{"formula": "N-niobium pentoxide", "case": "hole-type charge carriers", "xc": "r2SCAN + spin-orbit coupling", "remark": "The holes are so heavy that they may hop rather than move in bands, which the calculation assumes", "Seebeck coefficient at 900 K (doping 1e+18 per cm³) [μV/K]": 790, "Seebeck coefficient at 900 K (doping 1e+19 per cm³) [μV/K]": 592, "Seebeck coefficient at 900 K (doping 1e+20 per cm³) [μV/K]": 393, "Seebeck coefficient at 900 K (doping 1e+21 per cm³) [μV/K]": 192}
{"formula": "KAs4O6I", "sg": "P6/mmm", "case": "electrons", "xc": "r2SCAN + spin-orbit coupling", "Seebeck coefficient at 900 K (doping 1e+18 per cm³) [μV/K]": -684, "Seebeck coefficient at 900 K (doping 1e+19 per cm³) [μV/K]": -486, "Seebeck coefficient at 900 K (doping 1e+20 per cm³) [μV/K]": -292, "Seebeck coefficient at 900 K (doping 1e+21 per cm³) [μV/K]": -123}